Calculated properties

Q: What does transition-state theory on optB88-vdW//r2SCAN+rVV10 give for the reaction C6H11O* + H2O → C6H12O + OH* at a full inhibitor layer of 3-hexyne (bound by hexyne + H* → C6H11*; 3.0 per nm²) on hydroxylated monoclinic ZrO₂ (1̄11) surface with a bridging OH density of 4.5 nm⁻² (1.33 nm² cell, gas at 10 Pa) (remark: r2SCAN+rVV10 missed its lab check on layers' densities and losses)?
A: The −k_B d ln k_des/d(1/T) of the gaseous product at 250 °C is 1.01 eV and the log10[k_des(product) (s⁻¹)] at 250 °C is 8.6.

Q: What does PBEsol ΔSCF on r2SCAN+rVV10 geometries give for a C atom (in a molecule with no bond to the surface; bonded to H, 2 C and Hf; one of 8 alike) of intact adsorbed Hf(MeCp)2Me(OMe) on a-SiO₂ (4.1 Si-CH₃/nm²) (coverage 0.69 per nm²) (remark: not checked against measurements; one small patch, and a learned potential made the glass)?
A: The core-level C 1s binding-energy shift (relative to C bonded to H, 2 C and Hf in gaseous Hf(MeCp)2Me(OMe), 1.42, 1.42 and 2.50 Å from its heavy neighbours) is -0.95 eV.

Q: What does r2SCAN give for aluminum segregated at the Mo(110)∥TiN(001) coincidence interface (most stable interstitial site, one solute atom per 0.84 nm², matched at 12:10 surface cells, rotated by 26.2°, TiN strained by -1.9% and -4.1%) (remark: not checked against measurements; an idealized interface, with no sites tried inside the TiN)?
A: The segregation energy from substitutional solution in bulk molybdenum (negative when the solute is bound) is 0.08 eV.

Task: estimate the PBEsol on rescaled r2SCAN geometries result for the substitutional-interstitial Cu-C pair (Cu on the Ir site) in Ir (Fm3̄m) (108-site supercell, 4.33 Å apart, sharing 1 host neighbour, C beside 6 Ir) (remark: not checked against measurements).
Answer: pair binding energy (positive when binding is favorable) 0.049 eV